{"formula": "GaAlSb2", "sg": "P-4m2", "case": "Bi on Al's site, an ordered alloy", "xc": "r2SCAN+rVV10 with HSE06 band edges", "ZPL for capture of a valence-band hole (initial charge state 0) [eV]": 0.62, "Franck-Condon shift dFC for capture of a hole by a center of charge 0 [eV]": 0.07, "luminescence band width at 300 K for capture of a hole by the defect with charge 0 [eV]": 0.14}
{"formula": "α-quartz GeO2", "sg": "P3121", "case": "Se on O's site", "xc": "DD-RSH-CAM", "ZPL (e⁻ capture at q = +1) [eV]": 4.73, "reorganisation energy λ for electron capture by a centre of charge +1 [eV]": 1.03, "average vibrational quantum for electron capture by a centre of charge +1 [meV]": 64, "lower bound on the Huang–Rhys factor S for electron capture in charge state +1": 16.0, "classical ΔEb for nonradiative electron capture at charge +1 [eV]": 3.34, "PL peak position for radiative electron capture by the +1 charge state [eV]": 3.70}
{"formula": "cubic AlP", "case": "point defect Mn(Al)", "xc": "HSE06", "remark": "this method missed its lab check on levels", "ZPL (e⁻ capture at q = 0) [eV]": 1.61, "reorganisation energy λ for electron capture by a centre of charge 0 [eV]": 0.20, "average vibrational quantum for electron capture by a centre of charge 0 [meV]": 45, "lower bound on the Huang–Rhys factor S for electron capture in charge state 0": 4.4, "classical ΔEb for nonradiative electron capture at charge 0 [eV]": 2.47, "PL peak position for radiative electron capture by the 0 charge state [eV]": 1.41}
{"formula": "orthorhombic Sb2Se3", "sg": "Pnma", "case": "C on Se's site, on the 4c site with 3 Sb neighbours at a mean 2.87 Å", "xc": "r2SCAN+rVV10 with HSE06 band edges", "ZPL for capture of a valence-band hole (initial charge state +1) [eV]": 0.72, "Franck-Condon shift dFC for capture of a hole by a center of charge +1 [eV]": 0.30, "average phonon energy ⟨ħω⟩ for hole trapping at a defect of charge +1 [meV]": 48, "ΔEb (classical, nonradiative hole capture, q = +1) [eV]": 0.15, "luminescence band width at 300 K for capture of a hole by the defect with charge +1 [eV]": 0.33}
{"formula": "3R-MoS2", "sg": "R3m", "case": "Au on Mo's site", "xc": "DD-RSH-CAM", "remark": "a charge may not be stable", "ZPL for capture of a valence-band hole (initial charge state -2) [eV]": 1.11, "Franck-Condon shift dFC for capture of a hole by a center of charge -2 [eV]": 0.05, "peak photon energy emitted if hole capture by the -2 charge state is radiative [eV]": 1.06, "luminescence band width at 300 K for capture of a hole by the defect with charge -2 [eV]": 0.12}
{"formula": "luzonite Ga3AlAs4", "sg": "P-43m", "case": "Ta on Ga's site, an ordered alloy", "xc": "r2SCAN with HSE06 band edges", "ZPL (e⁻ capture at q = +1) [eV]": 0.95, "reorganisation energy λ for electron capture by a centre of charge +1 [eV]": 0.10, "emission FWHM at 300 K for electron capture in charge state +1 [eV]": 0.17}
{"formula": "zincblende ZnS", "sg": "F4̄3m, No. 216", "case": "point defect Taᵢ", "xc": "r2SCAN with HSE06 band edges", "remark": "a lower state may be missing", "ZPL for capture of a valence-band hole (initial charge state +1) [eV]": 2.22, "Franck-Condon shift dFC for capture of a hole by a center of charge +1 [eV]": 0.60, "average phonon energy ⟨ħω⟩ for hole trapping at a defect of charge +1 [meV]": 26, "lower-bound Huang-Rhys factor for capture of a hole by the defect with charge +1": 23.2, "ΔEb (classical, nonradiative hole capture, q = +1) [eV]": 1.08, "luminescence band width at 300 K for capture of a hole by the defect with charge +1 [eV]": 0.43}
{"formula": "Zn4SeS3", "sg": "P-43m", "case": "W on Zn's site, an ordered alloy", "xc": "HSE06", "ZPL (e⁻ capture at q = +2) [eV]": 1.60, "reorganisation energy λ for electron capture by a centre of charge +2 [eV]": 0.44, "average vibrational quantum for electron capture by a centre of charge +2 [meV]": 32, "lower bound on the Huang–Rhys factor S for electron capture in charge state +2": 13.5, "classical ΔEb for nonradiative electron capture at charge +2 [eV]": 0.77, "PL peak position for radiative electron capture by the +2 charge state [eV]": 1.16}
{"formula": "zircon-type HfSiO₄", "case": "point defect Ce(Hf)", "xc": "DD-RSH-CAM", "remark": "not checked against measurements", "ZPL for capture of a valence-band hole (initial charge state -1) [eV]": 4.98, "Franck-Condon shift dFC for capture of a hole by a center of charge -1 [eV]": 1.08, "average phonon energy ⟨ħω⟩ for hole trapping at a defect of charge -1 [meV]": 89, "lower-bound Huang-Rhys factor for capture of a hole by the defect with charge -1": 12.2, "ΔEb (classical, nonradiative hole capture, q = -1) [eV]": 3.50, "peak photon energy emitted if hole capture by the -1 charge state is radiative [eV]": 3.90}
{"formula": "InN", "case": "point defect Cd(In)", "xc": "HSE06", "remark": "an unsure finite-size correction; not converged with the cell's size; this method missed its lab check on levels", "ZPL (e⁻ capture at q = 0) [eV]": 0.29, "reorganisation energy λ for electron capture by a centre of charge 0 [eV]": 0.23, "average vibrational quantum for electron capture by a centre of charge 0 [meV]": 46, "lower bound on the Huang–Rhys factor S for electron capture in charge state 0": 5.0, "classical ΔEb for nonradiative electron capture at charge 0 [eV]": 0.00}
{"formula": "MgZn₃Se₄", "sg": "P4̄3m, No. 215", "case": "point defect Nᵢ, ordered phase of the alloy", "xc": "DD-RSH-CAM", "remark": "a lower state may be missing; this method missed its lab check on levels", "ZPL for capture of a valence-band hole (initial charge state -1) [eV]": 2.28, "Franck-Condon shift dFC for capture of a hole by a center of charge -1 [eV]": 1.09, "average phonon energy ⟨ħω⟩ for hole trapping at a defect of charge -1 [meV]": 31, "ΔEb (classical, nonradiative hole capture, q = -1) [eV]": 0.32, "peak photon energy emitted if hole capture by the -1 charge state is radiative [eV]": 1.18, "luminescence band width at 300 K for capture of a hole by the defect with charge -1 [eV]": 0.59}
{"formula": "YAl3N4", "sg": "Cm", "case": "Bi on Y's site, an ordered alloy", "xc": "r2SCAN with HSE06 band edges", "ZPL (e⁻ capture at q = +2) [eV]": 2.10, "reorganisation energy λ for electron capture by a centre of charge +2 [eV]": 0.70, "average vibrational quantum for electron capture by a centre of charge +2 [meV]": 80, "lower bound on the Huang–Rhys factor S for electron capture in charge state +2": 8.7, "classical ΔEb for nonradiative electron capture at charge +2 [eV]": 0.70, "emission FWHM at 300 K for electron capture in charge state +2 [eV]": 0.58}
{"formula": "BiSbTe₃", "sg": "P2/m, No. 10", "case": "point defect Siᵢ, ordered phase of the alloy", "xc": "r2SCAN+rVV10 with HSE06 band edges", "remark": "an unsure finite-size correction; a lower state may be missing; this method missed its lab check on levels", "ZPL (e⁻ capture at q = +3) [eV]": 0.34}
{"formula": "InAl₃As₄", "sg": "P4̄3m, No. 215", "case": "point defect Ir(Al), ordered phase of the alloy", "xc": "r2SCAN with HSE06 band edges", "ZPL (e⁻ capture at q = +1) [eV]": 1.38, "reorganisation energy λ for electron capture by a centre of charge +1 [eV]": 0.13, "average vibrational quantum for electron capture by a centre of charge +1 [meV]": 29, "lower bound on the Huang–Rhys factor S for electron capture in charge state +1": 4.4, "classical ΔEb for nonradiative electron capture at charge +1 [eV]": 3.02, "emission FWHM at 300 K for electron capture in charge state +1 [eV]": 0.20}
{"formula": "Mg₃CdTe₄", "sg": "P4̄3m, No. 215", "case": "point defect Ir(Mg), ordered phase of the alloy", "xc": "HSE06", "ZPL for capture of a valence-band hole (initial charge state -1) [eV]": 2.02, "Franck-Condon shift dFC for capture of a hole by a center of charge -1 [eV]": 0.35, "average phonon energy ⟨ħω⟩ for hole trapping at a defect of charge -1 [meV]": 15, "lower-bound Huang-Rhys factor for capture of a hole by the defect with charge -1": 23.2, "ΔEb (classical, nonradiative hole capture, q = -1) [eV]": 1.98, "peak photon energy emitted if hole capture by the -1 charge state is radiative [eV]": 1.67}
{"formula": "InAl7N8", "sg": "Cm", "case": "Pd on In's site, an ordered alloy", "xc": "HSE06", "ZPL for capture of a valence-band hole (initial charge state -1) [eV]": 2.54, "Franck-Condon shift dFC for capture of a hole by a center of charge -1 [eV]": 0.50, "average phonon energy ⟨ħω⟩ for hole trapping at a defect of charge -1 [meV]": 77, "lower-bound Huang-Rhys factor for capture of a hole by the defect with charge -1": 6.5, "ΔEb (classical, nonradiative hole capture, q = -1) [eV]": 2.11, "peak photon energy emitted if hole capture by the -1 charge state is radiative [eV]": 2.05}
{"formula": "Al₈SbAs₇", "sg": "F4̄3m, No. 216", "case": "point defect Siᵢ, ordered phase of the alloy", "xc": "r2SCAN with HSE06 band edges", "remark": "a lower state may be missing; a charge may not be stable", "ZPL for capture of a valence-band hole (initial charge state +1) [eV]": 1.10}
{"formula": "GaAl₃P₄", "sg": "P4̄3m, No. 215", "case": "point defect Wᵢ, ordered phase of the alloy", "xc": "HSE06", "remark": "a lower state may be missing; this method missed its lab check on levels", "ZPL for capture of a valence-band hole (initial charge state 0) [eV]": 1.29, "Franck-Condon shift dFC for capture of a hole by a center of charge 0 [eV]": 0.15, "average phonon energy ⟨ħω⟩ for hole trapping at a defect of charge 0 [meV]": 45, "lower-bound Huang-Rhys factor for capture of a hole by the defect with charge 0": 3.3, "ΔEb (classical, nonradiative hole capture, q = 0) [eV]": 2.20, "peak photon energy emitted if hole capture by the 0 charge state is radiative [eV]": 1.14}
{"formula": "InAl₃P₄", "sg": "P4̄3m, No. 215", "case": "point defect Pdᵢ, ordered phase of the alloy", "xc": "DD-RSH-CAM", "remark": "a lower state may be missing; this method missed its lab check on levels", "ZPL (e⁻ capture at q = +1) [eV]": 2.30, "reorganisation energy λ for electron capture by a centre of charge +1 [eV]": 0.26, "average vibrational quantum for electron capture by a centre of charge +1 [meV]": 33, "lower bound on the Huang–Rhys factor S for electron capture in charge state +1": 7.8, "classical ΔEb for nonradiative electron capture at charge +1 [eV]": 4.05, "PL peak position for radiative electron capture by the +1 charge state [eV]": 2.04}
{"formula": "zircon (ZrSiO₄)", "case": "point defect Niᵢ", "xc": "r2SCAN with HSE06 band edges", "remark": "a lower state may be missing", "ZPL for capture of a valence-band hole (initial charge state +1) [eV]": 3.34, "Franck-Condon shift dFC for capture of a hole by a center of charge +1 [eV]": 1.32, "average phonon energy ⟨ħω⟩ for hole trapping at a defect of charge +1 [meV]": 59, "lower-bound Huang-Rhys factor for capture of a hole by the defect with charge +1": 22.3, "ΔEb (classical, nonradiative hole capture, q = +1) [eV]": 0.78, "luminescence band width at 300 K for capture of a hole by the defect with charge +1 [eV]": 0.73}
{"formula": "Ga₇AlAs₈", "sg": "F4̄3m, No. 216", "case": "point defect Nᵢ, ordered phase of the alloy", "xc": "HSE06", "remark": "a lower state may be missing; this method missed its lab check on levels", "ZPL (e⁻ capture at q = 0) [eV]": 0.41, "reorganisation energy λ for electron capture by a centre of charge 0 [eV]": 0.44, "average vibrational quantum for electron capture by a centre of charge 0 [meV]": 34, "lower bound on the Huang–Rhys factor S for electron capture in charge state 0": 13.0, "classical ΔEb for nonradiative electron capture at charge 0 [eV]": 0.00}
{"formula": "Al₇BN₈", "sg": "Cm, No. 8", "case": "point defect Pt(Al), ordered compound, not a random alloy, Wyckoff site 4b, 4 × N at d_avg = 1.90 Å", "xc": "DD-RSH-CAM", "ZPL for capture of a valence-band hole (initial charge state -1) [eV]": 3.09, "Franck-Condon shift dFC for capture of a hole by a center of charge -1 [eV]": 1.14, "average phonon energy ⟨ħω⟩ for hole trapping at a defect of charge -1 [meV]": 51, "lower-bound Huang-Rhys factor for capture of a hole by the defect with charge -1": 22.2, "ΔEb (classical, nonradiative hole capture, q = -1) [eV]": 0.84, "peak photon energy emitted if hole capture by the -1 charge state is radiative [eV]": 1.95}
{"formula": "cubic SrTiO₃", "case": "point defect Ce(Sr)", "xc": "HSE06", "remark": "not checked against measurements", "ZPL (e⁻ capture at q = +2) [eV]": 1.95, "reorganisation energy λ for electron capture by a centre of charge +2 [eV]": 1.17, "average vibrational quantum for electron capture by a centre of charge +2 [meV]": 59, "lower bound on the Huang–Rhys factor S for electron capture in charge state +2": 19.9, "classical ΔEb for nonradiative electron capture at charge +2 [eV]": 0.13, "PL peak position for radiative electron capture by the +2 charge state [eV]": 0.77}
{"formula": "Ga3AlP4", "sg": "P-43m", "case": "interstitial As, an ordered alloy", "xc": "r2SCAN with HSE06 band edges", "remark": "a lower state may be missing", "ZPL for capture of a valence-band hole (initial charge state -1) [eV]": 1.26, "Franck-Condon shift dFC for capture of a hole by a center of charge -1 [eV]": 0.18, "average phonon energy ⟨ħω⟩ for hole trapping at a defect of charge -1 [meV]": 38, "lower-bound Huang-Rhys factor for capture of a hole by the defect with charge -1": 4.7, "ΔEb (classical, nonradiative hole capture, q = -1) [eV]": 1.63, "luminescence band width at 300 K for capture of a hole by the defect with charge -1 [eV]": 0.25}
{"formula": "MgZn₇Se₈", "sg": "F4̄3m, No. 216", "case": "point defect Ge(Mg), ordered phase of the alloy", "xc": "DD-RSH-CAM", "ZPL for capture of a valence-band hole (initial charge state +1) [eV]": 1.68, "Franck-Condon shift dFC for capture of a hole by a center of charge +1 [eV]": 0.62, "average phonon energy ⟨ħω⟩ for hole trapping at a defect of charge +1 [meV]": 23, "lower-bound Huang-Rhys factor for capture of a hole by the defect with charge +1": 27.0, "ΔEb (classical, nonradiative hole capture, q = +1) [eV]": 0.46, "peak photon energy emitted if hole capture by the +1 charge state is radiative [eV]": 1.06}
{"formula": "zeta-Nb₂O₅", "case": "point defect Br(O), 4e Wyckoff site, 2 Nb neighbours, mean distance 1.93 Å", "xc": "r2SCAN with HSE06 band edges", "remark": "this method missed its lab check on levels", "ZPL (e⁻ capture at q = +2) [eV]": 3.14, "reorganisation energy λ for electron capture by a centre of charge +2 [eV]": 0.78, "average vibrational quantum for electron capture by a centre of charge +2 [meV]": 54, "lower bound on the Huang–Rhys factor S for electron capture in charge state +2": 14.4, "classical ΔEb for nonradiative electron capture at charge +2 [eV]": 1.78, "emission FWHM at 300 K for electron capture in charge state +2 [eV]": 0.55}